Computed values

compound & system & theory & remark & result \\
\hline
reaction H2* → 2 H* on Ni-terminated δ-Ni2Si(100) (axes b < a < c) precovered with 13.4 Si per nm² & lateral cell area: 1.05 nm² & r²SCAN+rVV10//rev-vdW-DF2 & the same calculation in rev-vdW-DF2 missed its lab check on clean surfaces' barriers; it binds differently on the clean surface & energy of the transition state less that on the clean surface, both relative to the gas 0.90 eV \\
vacant arsenic site near the boundary between the Al$_{2}$O$_{3}$ overlayer and indium-terminated InAs(001) & at 5.1 Å into InAs off interface 1, the cation-terminated InAs (001) upper face bordering Al$_{2}$O$_{3}$, with bonds to 4 In & HSE06 & one site in one model; one charge is only metastable; this method missed its lab check & vertical level above valence band of InAs (charge +1 to 0) 1.10 eV; relaxation energy after the vertical transition (charge +1 to 0) 0.35 eV; vertical level above valence band of InAs (charge 0 to +1) 0.31 eV; relaxation energy after the vertical transition (charge 0 to +1) 0.44 eV; mass-weighted displacement ΔQ between the charge states (+1/0) 8.9 amu^½ Å \\